DFT results

With VASP (PBEsol), we obtain for Si with 5% Ge, doped with 10^20.35 cm⁻³ B, grown at 900 °C with 10^−1 bar of hydrogen, annealed at 300 °C a log10 p (cm^-3) of 20.35 and a μ − μ_sat of 0.237 eV.
With VASP (PBE), we obtain for Ge with an initial Ga concentration of 1.03×10²⁰ cm⁻³ to a depth of 30 nm and a bulk P concentration of 1×10¹⁷ cm⁻³ after 395 s of diffusion at 633 °C an electrically active impurity concentration at the surface of 10.2 10¹⁹ cm⁻³.
Calculations on Si with 5.7×10¹⁴ cm⁻³ As at +0.08% strain with effective-mass theory with HSE06 parameters and dopant level (remark: the next with an even envelope) yield a spacing to the next energy level of 6.60 meV.
Calculations on the (10-14) calcite-type InBO₃ surface with r2SCAN+rVV10 yield an E_surf of 1.10 J m⁻².
With r2SCAN+rVV10, we obtain for RbSiHSe (P2₁/m, monoclinic) a cell volume per atom of 24.8 Å³ per atom.
With DFT (r2SCAN), we obtain for the (10-12) surface of SrPtP (P63/mmc) a work function Φ of 3.55 eV.
With DFT (r2SCAN), we obtain for Nb₃Os (Fm-3m, cubic) a magnetic moment per atom of 0.00 μB per atom.
Calculations on Ba in a 20 nm thick Ga₂₃In₁₃N₃₆ layer with HSE06 with charge correction yield a trap level above the valence band edge of 1.032 eV.
Calculations on Ti2Hg4N (P-3m1) with DFT (r2SCAN) yield a density ρ of 12.17 g cm⁻³, an E_coh per atom of 2.89 eV per atom and an electronic DOS g(EF) of 0.44 per eV per atom.
Calculations on BaY₂PdO₅ (P4/mbm, tetragonal) with DFT (r2SCAN) yield a shear elastic modulus of 69 GPa and a tensile modulus of 180 GPa.
With Quantum ESPRESSO (PBE, charged gate), we obtain for Br|Si3|CH3 at +2% strain with 12×10¹² electrons per cm² an electric-field-induced band gap shift of 27 meV, a V_gate of 0.803 V and a capacitance-equivalent SiO₂ thickness of 1.45 nm.
With DFT (r2SCAN), we obtain for La₂Pd₂In (P4/mbm, tetragonal) a cell volume per atom of 24.9 Å³ per atom.